Simulation summary

LaNiC (space group P-1, no. 2) / r²SCAN / reflectance (450 nm) 41 % / reflectance (550 nm) 45 % / reflectance (633 nm) 46 % / reflectance (650 nm) 45 %
LaNi5Ge3 (space group Cmcm, no. 63) / r²SCAN / reflectance (450 nm) 45 % / reflectance (550 nm) 52 % / reflectance (633 nm) 56 % / reflectance (650 nm) 57 %
HfZr2CoCu2Al3 (space group Amm2, no. 38) / r²SCAN / reflectance (450 nm) 50 % / reflectance (550 nm) 52 % / reflectance (633 nm) 52 % / reflectance (650 nm) 54 %
MoMnCo2 (space group P4/mmm) / r²SCAN / reflectance (450 nm) 60 % / reflectance (550 nm) 56 % / reflectance (633 nm) 54 % / reflectance (650 nm) 54 %
Y4AsPSe2 (space group P2/m, no. 10) / r²SCAN / reflectance (450 nm) 25 % / reflectance (550 nm) 18 % / reflectance (633 nm) 8 % / reflectance (650 nm) 7 %
pyrite iridium ditelluride / r²SCAN / reflectance (450 nm) 47 % / reflectance (550 nm) 44 % / reflectance (633 nm) 38 % / reflectance (650 nm) 36 %
Sc5RuIn2 (space group Pbam, no. 55) / r²SCAN / reflectance (450 nm) 48 % / reflectance (550 nm) 49 % / reflectance (633 nm) 51 % / reflectance (650 nm) 53 %
LaPdO3 (space group R-3c, no. 167) / r²SCAN / reflectance (450 nm) 18 % / reflectance (550 nm) 33 % / reflectance (633 nm) 38 % / reflectance (650 nm) 39 %